Simulation summary

r2SCAN molecular dynamics predicts that the recoil ejection of H2O from the surface of HCl-dosed hydroxylated monoclinic HfO2(-111) slab with 2.3 terminal and 2.3 bridging OH nm⁻² and 0.8 HCl nm⁻² (center-of-mass impulse on H2O along the outward normal, with its O atom 0.59 Å below the highest atom and 1 O-Hf bond to the substrate, cell area 1.31 nm², T = 0 K) (remark: not checked against measurements; may be off, as the trajectory didn't conserve energy well; the threshold for a recoil of one of its atoms alone could be quite different) has a threshold recoil energy of 1.62 eV and a ratio of the threshold recoil energy to the frozen-atom removal energy of 0.89.